formula  symmetry  system  method  remark  result
InGaZnO4  P2/m, monoclinic  Sn(In)-Zn(Ga), Ga and Zn ordered in rows, charge +1, spin 1/2, on the In site with 6 O at a mean 2.19 Å, about Cs symmetry, nucleus: Ga with 5 O at 1.89 to 2.00 Å, 1.94 Å from the atom with the most spin  DFT-HSE06  -  ⁶⁹Ga quadrupole coupling constant 23.6 MHz; nuclear quadrupole coupling asymmetry η 0.07; spin density integrated over the atom's Voronoi cell -0.011 electrons; PAW-sphere s spin population of the atom -0.004 electrons; p-projected spin magnetization within the atom's PAW sphere -0.009 electrons; N_d↑ − N_d↓ in the atom's PAW sphere -0.001 electrons
P substituting for Ni at the Σ9 (221)[1-10] symmetric tilt grain boundary in CsCl-type NiAl  -  substituting for Ni 2.8 Å from the boundary plane, one solute atom per 0.74 nm²  DFT-r2SCAN  not checked against measurements  segregation energy E_seg (zero: solute substituting in bulk NiAl, negative: bound) -1.17 eV
β-Si3N4(0001) with surface group densities of 6.0 nm⁻² for OH and 6.0 nm⁻² for NH  -  etch step (*N)2(*NH)Si(OH) + HF(g) + H2O(g) → (*N)(*NH)SiF(OH) + *NH + H2O(g) (HF breaking the Si-N back bond (to *N), with H2O as the proton's relay), supercell cross-section 1.50 nm²  r²SCAN+rVV10  the surface is metastable, as it has a lower form  dipole moment change Δμ_z per cell (z pointing out of the surface, after minus before the step, any volatile product removed) 0.18 e Å
a-SiO2 (1 OH per 6 Si, Si36O75H6 supercell)  -  reaction Si-O + H2O → Si-OH + H-O of one molecule with one Si-O bond, reactant geometry with the molecule by one typical bond, r(Si–O) = 1.62 Å, θ(Si–O–Si) = 142°, CN(attacked Si) = 4 O, CN(leaving O) = 2 Si  r²SCAN+rVV10  the glass is a bond-switching model  net atomic charge on the attacked Si (Bader) 3.25 e; Bader charge on the leaving O atom -1.64 e; net atomic charge of the molecule's O from Bader analysis -1.26 e; AIM charge on the hydrogen atom being transferred 0.63 e
gaseous SiBr4  -  -  PBE0-D3(BJ)  -  Si-Br internuclear separation (center-ligand) 2.192 Å; intrinsic atomic orbital charge on the central Si 0.84 e; Bader partial charge on the Si centre 2.66 e
transition state in the aqueous cleavage of the Ge-Ge bond of Ge(GeH3)2F-GeH3 (a cluster model of germanium) by water  -  3 further explicit waters, in pure water, direct path with no adduct; at this point: Ge-O forms, Ge-Ge breaks and H transfer  ωB97M-V/SMD//B3LYP-D4  -  Wiberg bond index of the Ge–Ge bond to the leaving group 0.08; IAO charge on the central Ge atom 0.92 e; IAO-derived partial atomic charge on the Ge being displaced -0.34 e; WBI(Ge–O, forming) 0.56
zinc-blende Si0.5Ge0.5  -  Cu(i), an ordered alloy, charge 0, spin 1/2, about Td symmetry, nucleus: Si with 4 Ge at 2.40 Å, 7.21 Å from the atom with the most spin, mean of 4 alike  DFT-HSE06  probably depends on the cell's size; rough, as it's sensitive to the k-mesh; the isotropic part lacks core polarization  ²⁹Si Fermi contact term -9.23 MHz; anisotropic part b of the silicon-29 hyperfine interaction (where A∥ = a + 2b) -0.07 MHz
gas-phase ion-pair formation e⁻ + AlHEt → AlEt⁺ + H⁻ + e⁻  -  -  PBE0-D3(BJ)//ωB97X-D3(BJ)  not checked against measurements  reaction threshold energy from thermochemistry at 0 K 8.80 eV
gas-phase DEA pathway of Mo(CF3)F5 with MoF5⁻ as the ionic fragment and CF3 as the neutral fragment  -  -  ωB97M-V//ωB97X-D3(BJ)  not checked against measurements  reaction threshold energy from thermochemistry at 0 K -2.52 eV
Ru(0001) with one hcp-bound O atom per four top-layer Ru atoms (2×2 periodicity)  -  surface O atom (bonded to 3 Ru, and to Ti of the adsorbate; 0.4 Å above the adsorbate-free surface's top heavy atom; one of 2 alike) beside the adsorbed product of the step TiCl4 → TiCl3* + Cl*, adsorbed at a surface density of 0.99 × 10¹⁴ per cm²  r²SCAN ΔSCF on r²SCAN+rVV10 geometries  its lab check passed, but had no case like this; the product may have lower forms  O 1s core-level binding energy (CLBE, Fermi-level reference, aligned to one measured peak) 530.20 eV
first-order saddle point along the gas-phase silylation pathway from B(CH3)3 + Si2H6 to CH3B(CH3)SiH3 + SiH3CH3  -  on the singlet potential energy surface  ωB97X-D3(BJ)  -  length of the forming Si–C bond 2.03 Å; Mayer's bond order for the nascent silicon-carbon bond 0.70
clean TiN(100) slab  -  O atom (bonded to C and Hf, and to Ti of the surface; one of 4 alike) of intact adsorbed Hf(OMe)4, adsorbed at a surface density of 0.86 × 10¹⁴ per cm²  RPBE ΔSCF on r²SCAN+rVV10 geometries  its lab check passed, but had no case like this; the hole is probably overscreened in this small cell  O 1s core-level binding energy (CLBE, Fermi-level reference, aligned to one measured peak) 532.37 eV